First-principles data

single Ru adatom on Ag(1 ML, pseudomorphic)/W(110) by r2SCAN+rVV10 (remark: the clean slab's structure differs between functionals; the added element's arrangement is assumed) -> ΔE_ex (exchange with a surface atom) -3.115 eV
monoclinic (P21/c) Hf0.5Zr0.5O2 with Sc on 6.25% of the cation sites and compensating vacancies on 1.56% of the O sites, clamped to the polar phase's (111) plane at -2% biaxial strain, in its own lowest orientation, one quasi-random Hf15Zr15Sc2O63 cell by r2SCAN meta-GGA (remark: not checked against measurements; the monoclinic phase is strongly distorted) -> shortest lattice parameter of the pseudocubic cell 5.060 Å, intermediate pseudo-cubic cell parameter 5.159 Å, maximum pseudocubic lattice parameter 5.349 Å
an isolated pair of neutral B and Ne atoms, lowest electronic state found by scalar-relativistic r2SCAN -> ΔE from the lowest to the next-lowest electronic configuration found at R = 2.6 Å 0.19 eV
bare monoclinic HfO2(-111), band of the rock of CH3 bonded to Si (mixed with the antisymmetric Si-C stretch of CH3 bonded to Si; the 3rd highest in wavenumber of 3 such; 3 modes per cell) at the reacting site after the step SiMe3(NMe2) → SiMe3* + NMe2*, 1.3 nm² cell by r2SCAN+rVV10 (remark: such values missed their lab check in r2SCAN+rVV10; the product may have lower forms) -> lowest harmonic frequency in the band 656 cm^-1, position of the band's highest-lying mode in the harmonic approximation 689 cm^-1
gas-phase dissociation WO2(OH)(OtBu)⁻ → WO2(OtBu) + OH⁻ by ωB97M-V//ωB97X-D3(BJ) (remark: not checked against measurements) -> dissociation energy D_0 4.40 eV
gas-phase dissociative ionization e⁻ + HfPh(OMe)3 → HfPh(OMe)2⁺ (rearranged) + OCH3 + 2 e⁻ by PBE0-D3(BJ)//ωB97X-D3(BJ) (remark: not checked against measurements) -> thermochemical threshold E_th(0 K) 10.76 eV
Ni impurity at the Sigma 11 (113) symmetric tilt boundary about [11̄0] in fcc Rh, solute at the Rh site with the most free volume, 1 atom per 0.84 nm² by r2SCAN meta-GGA (remark: this method missed its lab check) -> solute segregation energy, referenced to a substitutional site in bulk Rh (negative values favour segregation) 0.05 eV
4H-SiC, F_C-V_Si complex, on the hexagonal site of Si and the quasi-cubic site of C, magnetic moment 1 μB at charge -2 and 0 μB at charge -3, metastable configuration at charge -3 by DD-r2SCAN + one-dimensional multiphonon theory with HSE06 coupling (remark: such values missed their lab check badly, and real capture can be far faster) -> electron capture cross-section σ_n at room temperature via direct multiphonon emission, defect charge q = -2 before capture 1.6e-20 cm²
OH-terminated a-MoO₃ (4.1 OH/nm²) as a model for molybdenum native oxide, reaction [C4H9S]* + HfCl4 → Cl* + [C4H9S]HfCl3 at a full inhibitor layer of butanethiol (bound by BuSH + OH* → C4H9S* + H2O; 4.1 per nm²), cell footprint 1.46 nm² by HSE06-D3(BJ)//r2SCAN+rVV10 (remark: not checked against measurements; one patch of a glass that a learned potential made; the separated products may be too high) -> overall reaction energy, separated reactants to separated products 1.18 eV
BN (space group F4̄3m, #216), 30° partial dislocation of Shockley type, b = 1/6⟨112⟩, ξ ∥ ⟨110⟩, (111) glide plane, most favourable core geometry identified, periodic array of dipoles with cores spaced 12 Å by HSE06 on r2SCAN geometries (remark: not checked against measurements; the cell has little or no gap, so it may not be converged; an electronic state is unsure) -> average line energy of the B- and N-terminated dislocation cores, sum of core, elastic strain and fault terms 1.552 eV/Å
Si, point defect Nb_Si, charge -1, spin 1, about Td symmetry, nucleus: Nb with 4 Si at 2.50 Å, part of the defect and with the most spin by r2SCAN on HSE06 geometries (remark: transition-metal guests' couplings missed their lab check; the orbital term is left out, and may be large; in a test radical the isotropic part was over 25% off the all-electron value) -> A_dip(⁹³Nb) in the convention A∥ = A_iso + 2A_dip 0.00 MHz
β-Ga2O3 (C2/m) with Ti on 4.17% of the Ga sites (1.6×10²¹ cm⁻³), periodic array of neutral dopants, site beside 6 O, at the undoped r2SCAN lattice, site symmetry m, no spin-orbit coupling by r2SCAN meta-GGA (remark: not checked against measurements; dopant states pin the Fermi level, so the carrier count is an estimate) -> mean energy of the second-lowest majority-spin Ti d level in the conduction band (above the valence band edge) 4.45 eV, bottom of the second-lowest majority-spin Ti d level in the conduction band (above the valence band edge) 4.30 eV, top of the second-lowest majority-spin Ti d level in the conduction band (above the valence band edge) 4.70 eV, filling of the second-lowest majority-spin Ti d level in the conduction band 0.0 %, share on Ti of the second-lowest majority-spin Ti d level in the conduction band 83 %
bare Ru(0001), reaction [C4H9S]* + Ta(NMe2)5 → NMe2* + [C4H9S]Ta(NMe2)4 (Ta(NMe2)5 = pentakis(dimethylamido)tantalum) at a full inhibitor layer of butanethiol (bound by BuSH → C4H9S* + ½ H2; 5.7 per nm²), 1.57 nm² cell, gas at 10 Pa by transition-state theory on rev-vdW-DF2//r2SCAN+rVV10 (remark: not checked against measurements; a surface atom is drawn up, over an unknown barrier; an inhibitor lifts off the surface, over an unknown barrier; from a constrained structure, not a true saddle; the final products' energy is unknown; with estimated vibrations) -> log10(net TOF / s⁻¹) at 150 °C, without competing reactions -100.7, log10(net TOF / s⁻¹) at 250 °C, without competing reactions -82.7, log10(net TOF / s⁻¹) at 350 °C, without competing reactions -70.4
otherwise clean silicon(001)-2×1 with one tin atom in the nearest like top site not bonded to the site, reaction H* + H* → H2(g) (recombinative desorption) at neighbouring atoms of two dimers in one row (Si-H and Si-H), cell cross-section 2.36 nm² parallel to the surface by r2SCAN+rVV10 (remark: not checked against measurements; a bare dimer is flat rather than buckled in some state) -> overall reaction energy, products separated 1.90 eV, ΔE_r to the adsorbed product state, prior to desorption 2.13 eV
InGaZnO₄ in the amorphous state, O atom (neighbours Zn at 1.93 Å (which has 4 O), Ga at 1.95 Å (4 O), Zn at 2.11 Å (5 O), In at 2.22 Å (6 O); 3.79 Å from the defect) at interstitial H (charge -1; as H on metal; nearest metals Ga at 1.9 Å, In at 1.9 Å, Ga at 3.2 Å, Ga at 3.2 Å and Ga at 3.4 Å) by r2SCAN ΔSCF (remark: not checked against measurements; a learned potential made the glass; usually not the lowest form at this charge; includes a lasting rearrangement of the glass; without the cell's charged background, about 0.2 eV higher per unit of positive charge) -> O 1s core-level shift (CLS) from the mean O binding energy in the pristine film -0.57 eV
reaction [MoO₄]²⁻ + C₉H₇NO ⇌ [MoO₃(C₉H₆NO)(OH)]²⁻ in aqueous solution, ligand, in any protonation state: 8-hydroxyquinolinate by LC-ωPBE-D3(BJ)/SMD//B3LYP-D4 with no outer waters (remark: not checked against measurements, and ωB97M-V/SMD's mean absolute error on binding constants is 8.1 log units) -> base-10 logarithm of the equilibrium constant at 25 °C -6.4